Calculations on extra H atom at an interstitial site near the amorphous La2O3/amorphous HfO2 interface (within amorphous La2O3, 1.2 Å off interface 1, attached to 1 O in charge state q = +1, to 3 La in charge state q = -1, electron chemical potential at the VBM of a-La2O3, H2 molecules as reference) with HSE06 (remark: one site in one model; includes a wider rearrangement of the stack; the H stays a proton, with its electrons on the stack's own atoms; not converged with the cell's size; not checked against measurements) yield an E_f (q = 0) of 0.92 eV.
Calculations on SiH3SiH2 adsorbed on a Co/Si-terminated CoSi(100) slab already carrying 1.3 iPr-amd per nm² (1.56 nm² cell, iPr-amd: N,N'-diisopropylacetamidinate) with r2SCAN+rVV10//rev-vdW-DF2 (remark: the same calculation in rev-vdW-DF2 missed its lab check on clean surfaces; the slab's lower magnetic state isn't used) yield a formation energy referenced to gas-phase SiH4 and H2 of -2.90 eV.
With HISS, we obtain for F_O in amorphous In-Ga-Zn-O (In:Ga:Zn = 5:1:3) (in place of O that had bonds to Ga (1.92 Å), Zn (2.14 Å) and In (2.26 and 2.28 Å), n-type limit (EF at CBM), ½F2 and ½O2 reservoirs) (remark: a learned potential made the glass; not checked against measurements; one site in one model) an E_f (q = +1) of -0.81 eV.
With r2SCAN, we obtain for N substituting for O near the a-Al2O3/a-InGaZnO4 interface (1.4 Å into the amorphous Al2O3 from interface 2, at a site bonded to 3 Al, Fermi level at the VBM of amorphous InGaZnO4, against N2 molecules and O2 molecules) (remark: one site in one model; not checked against measurements) an E_f (q = +1) of 5.61 eV, an E_f (q = 0) of 5.40 eV and an E_f (q = -1) of 6.74 eV.
With r2SCAN, we obtain for a vacancy on the Si sublattice near the nitrided SiO2/4H-SiC interface on the polar faces (0.6 Å into the 4H-SiC from interface 1, the Si face, (0001), of 4H-SiC against nitrided SiO2, at a site bonded to 3 C + 1 N, Fermi level at the VBM of 4H-SiC, against Si) (remark: one site in one model; a broken-symmetry spin state; not checked against measurements) an E_f (q = -1) of 8.95 eV.
With RPBE//rev-vdW-DF2, we obtain for MoCpN(CO) adsorbed on Mo(110) precovered with 10.7 O per nm² (slab area 1.12 × 10⁻¹⁴ cm² per cell) (remark: the same calculation in rev-vdW-DF2 missed its lab check on clean surfaces; the layer rearranges into a higher form than its reference, and a lower one may exist; the layer has a lower arrangement that the search missed) a ΔEf (vs. Mo(s), CH4(g), H2O(g), NH3(g), H2(g)) of 7.33 eV and a weakening of adsorption relative to the clean surface (positive if weaker) of 1.59 eV.
Calculations on a near-interface H interstitial at Al2O3 on Al0.25Ga0.75N(0001) (at 4.8 Å from interface 1 into amorphous Al2O3 (Al0.25Ga0.75N (0001), Ga face, against Al2O3), q = +1: bonded to 1 O, q = -1: bonded to 1 Al, EF at the VBM of Al0.25Ga0.75N, relative to the isolated H2 molecule) with r2SCAN (remark: one site in one model; the H stays a proton, with its electrons on the stack's own atoms; not checked against measurements) yield an E_f (q = 0) of 2.00 eV.
Calculations on CH2* on Ir(111) at an acac precoverage of 3.1 nm⁻² (1.61 nm² cell, acac: acetylacetonate) with optB88-vdW//rev-vdW-DF2 (remark: the same calculation in rev-vdW-DF2 missed its lab check on clean surfaces; the layer rearranges into a lower form than its reference; the layer has a lower arrangement that the search missed; the search may have missed a lower arrangement of the layer) yield a formation energy referenced to gas-phase CH4 and H2 of 1.07 eV.
With optB88-vdW//rev-vdW-DF2, we obtain for Al(hfac)(CH3) adsorbed on Rh(100) (hfac: hexafluoroacetylacetonate) (remark: the same calculation in rev-vdW-DF2 missed its lab check) a ΔEf (vs. Al(s), CH4(g), H2O(g), HF(g), H2(g)) of 5.02 eV.
With rev-vdW-DF2, we obtain for adsorbed cyclic C(CH3)CH2CH2CHCH on the HfN(100) surface exposing both Hf and N (remark: this method missed its lab check) a formation energy referenced to gas-phase CH4 and H2 of 4.39 eV.
With r2SCAN, we obtain for an O monovacancy near the interface of Al2O3-capped, Ga-terminated GaAs(001) (1.3 Å into the amorphous Al2O3 from interface 2, the lower cation-terminated (001) face of GaAs against Al2O3, at a site bonded to 2 Al + 1 Ga, Fermi level at the VBM of GaAs, against O2 molecules) (remark: one site in one model; not converged with the cell's size; a lower structure may be missing; not checked against measurements) an E_f (q = +2) of 3.70 eV.
With HISS, we obtain for extra O atom at an interstitial site near the amorphous HfO2/amorphous InGa3Zn2O8 interface (6.3 Å into the amorphous InGa3Zn2O8 from interface 1, bonded to 1 Ga + 1 O at charge +1, bonded to 1 Ga + 1 In + 2 Zn at charge -2, Fermi level at the VBM of amorphous InGa3Zn2O8, against O2 molecules) (remark: one site in one model; not converged with the cell's size; not checked against measurements) an E_f (q = -2) of 6.10 eV.
Calculations on substitutional Mo on the Al site near the interface of amorphous Al2O3 on monolayer MoS2 (2.0 Å into the amorphous Al2O3 from interface 1, at a site bonded to 4 O, Fermi level at the VBM of monolayer MoS2, against bcc Mo and fcc Al) with r2SCAN+rVV10 (remark: one site in one model; includes a wider rearrangement of the stack; the defect moves or rebonds away from this site; not checked against measurements) yield an E_f (q = +2) of 1.06 eV.
With r2SCAN+rVV10//rev-vdW-DF2, we obtain for Ir(CH2CHCH2)(CH2CCH2) adsorbed on silicon-terminated IrSi(011) (lattice axes b < a < c) with a precoverage of 15.3 Si per nm² (slab area 1.57 × 10⁻¹⁴ cm² per cell) (remark: the same calculation in rev-vdW-DF2 missed its lab check on clean surfaces; the surface itself rearranges; the layer is metastable) a reaction energy of formation from solid iridium, gaseous CH4 and gaseous H2 of 4.58 eV.
Calculations on absorbed moisture (a single H2O, molecular or as two -OH groups) in amorphous indium-gallium-zinc oxide with a metal atom ratio of 1:1:4 (average over sites bordering voids, Fermi level at the conduction band minimum, vs water vapour) with HSE06 (remark: a learned potential made the glass; not checked against measurements, and a related check on crystals missed; without dispersion) yield a formation energy of the undissociated molecule at charge 0 of -0.46 eV.
With rev-vdW-DF2, we obtain for OH on the (101) face of Al/Cu-terminated θ-CuAl2 (remark: this method missed its lab check) a formation energy referenced to gas-phase H2O and H2 of -1.19 eV.